With RPBE on r²SCAN geometries, we obtain for an extra Ge atom in amorphous W36Si14N50 (relaxed from the largest voids, mean over sites) (remark: the same calculation in r2SCAN missed its lab check; a learned potential made the glass; the glass settled further at some sites; single hops understate the barrier to diffusion) a barrier of the easiest single hop of 1.08 eV and a solution energy at the easiest hop's saddle (against bulk Ge) of 1.87 eV.
With PBEsol on r²SCAN geometries, we obtain for an extra Ga atom in amorphous Hf41Si11N48 (relaxed from the largest voids, mean over sites) (remark: the same calculation in r2SCAN missed its lab check; a learned potential made the glass; single hops understate the barrier to diffusion) a barrier of the easiest single hop of 1.02 eV and a solution energy at the easiest hop's saddle (against bulk Ga) of 1.69 eV.
Calculations on interstitial Ge in amorphous Ti₃₈B₂₅N₃₇ (seeded in the largest open-volume sites and relaxed, site-averaged) with RPBE on r²SCAN geometries (remark: the same calculation in r2SCAN missed its lab check; a learned potential made the glass; other atoms move most in some hops; single hops understate the barrier to diffusion) yield a barrier of the easiest single hop of 0.87 eV and a solution energy at the easiest hop's saddle (against bulk Ge) of 2.76 eV.
Calculations on interstitial Ti in amorphous Ni₅₀Ta₅₀ (seeded in the largest open-volume sites and relaxed, site-averaged) with PBEsol on r²SCAN geometries (remark: the same calculation in r2SCAN missed its lab check; a learned potential made the glass; single hops understate the barrier to diffusion) yield a barrier of the easiest single hop of 1.53 eV.
Calculations on interstitial Na in amorphous W₅₀Si₂₀N₃₀ (seeded in the largest open-volume sites and relaxed, site-averaged) with RPBE on r²SCAN geometries (remark: the same calculation in r2SCAN missed its lab check; a learned potential made the glass; the glass settled further at some sites; single hops understate the barrier to diffusion) yield a barrier of the easiest single hop of 1.92 eV and a solution energy at the easiest hop's saddle (against bulk Na) of 2.66 eV.
With RPBE on r²SCAN geometries, we obtain for an extra K atom in amorphous W4N (relaxed from the largest voids, mean over sites) (remark: the same calculation in r2SCAN missed its lab check; a learned potential made the glass; single hops understate the barrier to diffusion) a barrier of the easiest single hop of 3.18 eV and a solution energy at the easiest hop's saddle (against bulk K) of 7.65 eV.
With RPBE on r²SCAN geometries, we obtain for an extra Nb atom in amorphous Ti42Si8N50 (relaxed from the largest voids, mean over sites) (remark: the same calculation in r2SCAN missed its lab check; a learned potential made the glass; some hops end in hardly any well; single hops understate the barrier to diffusion) a barrier of the easiest single hop of 1.34 eV and a solution energy at the easiest hop's saddle (against bulk Nb) of 1.27 eV.
Calculations on interstitial K in amorphous ZrB₂ (seeded in the largest open-volume sites and relaxed, site-averaged) with PBEsol on r²SCAN geometries (remark: the same calculation in r2SCAN missed its lab check; a learned potential made the glass; single hops understate the barrier to diffusion) yield a barrier of the easiest single hop of 3.14 eV and a solution energy at the easiest hop's saddle (against bulk K) of 7.12 eV.
With RPBE on r²SCAN geometries, we obtain for interstitial Na in amorphous Mo₂C (seeded in the largest open-volume sites and relaxed, site-averaged) (remark: the same calculation in r2SCAN missed its lab check; a learned potential made the glass; a lower path may be missing; other atoms move most in some hops; single hops understate the barrier to diffusion) a barrier of the easiest single hop of 2.02 eV and a solution energy at the easiest hop's saddle (against bulk Na) of 5.02 eV.